First-principles data

When PdK2Se2 (Immm, no. 71) is calculated with r2SCAN+rVV10, the total magnetic moment per atom is 0.00 μ_B/atom.

We ran r2SCAN+rVV10 on Ni2SbTe2 (P63/mmc, no. 194) and found that its crystal density is 7.88 g cm⁻³, its energy above the convex hull of competing phases is -29 meV/atom, its cohesive energy of the solid is 3.81 eV per atom and its Fermi-level density of states is 0.43 per eV per atom.

When Ta2EuO6 (P4/mmm, no. 123) is calculated with DFT-PBE, the max. atomic moment is 6.61 μ_B, the magnetisation μ_0M is 0.00 T, the Fermi-level spin polarization magnitude is 0.0 % and the energetic preference for ferromagnetism over the lowest-lying alternative ordering is -4 meV per magnetic atom.

When Li3Mn4Ni4Ge4 (I-42m) is calculated with DFT-r2SCAN, the total magnetic moment per atom is 1.01 μ_B/atom.

We ran DFT-HSE06 on AgRhRuBr6 (Fdd2) and found that its computed E_g (direct) is 1.60 eV.

When HfSeS (P-3m1, no. 164) is calculated with r2SCAN+rVV10, the enthalpy of formation is -1.68 eV per atom.

We ran DFT-r2SCAN on CoMnN2 (Pna21) and found that its total magnetic moment per atom is 0.00 μ_B/atom.

We ran DFT-r2SCAN on Na3AlF6 (sodium hexafluoroaluminate) (Fm-3m, no. 225) and found that its crystal density is 2.87 g cm⁻³, its energy above the convex hull of competing phases is 68 meV/atom and its cohesive energy of the solid is 4.54 eV per atom. Experiment gives Na3AlF6 (Fm-3m) a density of 2.77 g/cm³ (cubic, high-temperature cubic form, X-ray).